formula & space group & system & functional & remark & surface energy γ [J m-2] \\
\hline
Pd3Ag4 & Immm & (001) surface & r2SCAN & - & 1.25 \\
CuNb$_2$Te$_4$ & Pm, No. 6 & (1 0 $\bar{2}$) facet & r²SCAN+rVV10 & - & 0.54 \\
Cd$_2$Ge$_2$AsP$_3$ & C2, No. 5 & (3 1 0) facet & r²SCAN+rVV10 & may be polar & 0.91 \\
L12 tantalum trialuminide & - & (1 1 1) facet & r2SCAN & - & 0.84 \\
Zr$_2$TcAl$_3$ & P6$_3$/mmc, No. 194 & (10$\bar{1}$0) facet & r2SCAN & - & 1.76 \\
Y$_3$HfN$_4$ & Cmmm, No. 65 & (0 1 0) facet & r2SCAN & - & 1.27 \\
BeGa$_2$GeN$_4$ & I$\bar{4}$2m, No. 121 & (1 1 1) facet & r2SCAN & may be polar & 2.63 \\
Ta$_3$Al$_2$Si$_4$ & C2, No. 5 & (1 3 0) facet & r2SCAN & - & 2.27 \\
Mn$_2$Fe$_5$Al & P4/mmm, No. 123 & (1 1 3) facet & r2SCAN & - & 2.36 \\
Lu$_2$GeTe & I4$_1$/amd, No. 141 & (1 0 1) facet & r²SCAN+rVV10 & - & 0.92 \\
Li$_6$Ba$_2$Mg & C2/m, No. 12 & (3 1 0) facet & r²SCAN+rVV10 & - & 0.49 \\
HfZr$_2$ & P6/mmm, No. 191 & (11$\bar{2}$0) facet & r2SCAN & - & 1.96 \\
PtICl & P$\bar{1}$, No. 2 & (0 0 1) facet & r²SCAN+rVV10 & - & 0.16 \\
Ti$_2$CuGa & P4/mmm, No. 123 & (2 1 2) facet & r2SCAN & - & 2.02 \\
osmium diselenide (OsSe$_2$) & Pnnm, No. 58 & (1 0 0) facet & r2SCAN & - & 1.41 \\
Sr$_2$Cu$_2$HfS$_5$ & C2/m, No. 12 & (1 0 $\bar{1}$) facet & r2SCAN & - & 0.35 \\
Tl2PdBr4 & P4/mmm & (100) surface & r²SCAN+rVV10 & - & 0.19 \\
Hf$_2$PSe$_2$ & R$\bar{3}$m, No. 166 & (0001) facet & r²SCAN+rVV10 & - & 0.18 \\
KZnPO4 & P21 & (011) surface & r2SCAN & - & 0.64 \\
CdIn2SnAs4 & I-42m & (103) surface & r²SCAN+rVV10 & - & 0.74 \\
Ti$_3$W$_2$O$_{12}$ & Pbcn, No. 60 & (1 0 0) facet & r2SCAN & - & 0.67 \\
cubic Laves phase NdIr$_2$ & - & (2 1 1) facet & r2SCAN & - & 1.99 \\
Na$_3$AsSe$_3$ & P2$_1$3, No. 198 & (1 0 0) facet & r2SCAN & - & 0.28 \\
Pd$_3$S$_2$ & R32, No. 155 & (01$\bar{1}$2) facet & r2SCAN & - & 0.62 \\
Gd4Co3Ga16 & P4/mmm & (110) surface & r2SCAN & - & 1.31 \\
Lu$_5$Pd$_2$Bi & I4/mcm, No. 140 & (1 0 3) facet & r2SCAN & - & 1.13 \\
SiC$_6$As$_2$H$_{18}$Cl$_4$ & P2$_1$/c, No. 14 & (0 1 1) facet & r²SCAN+rVV10 & - & 0.12 \\
Ti$_3$Si & P4$_2$/n, No. 86 & (1 2 1) facet & r2SCAN & - & 2.21 \\
La$_2$IrO$_6$ & P2$_1$2$_1$2$_1$, No. 19 & (1 1 2) facet & r2SCAN & - & 0.90 \\
Ag16Ga7B8AsS32 & I-4 & (102) surface & r2SCAN & - & 0.35 \\
Bi$_3$TeS$_6$ & P2$_1$/m, No. 11 & (0 0 1) facet & r²SCAN+rVV10 & - & 0.28 \\
K$_2$Ag$_2$SnSe$_4$ & P2/c, No. 13 & (0 1 0) facet & r²SCAN+rVV10 & - & 0.41 \\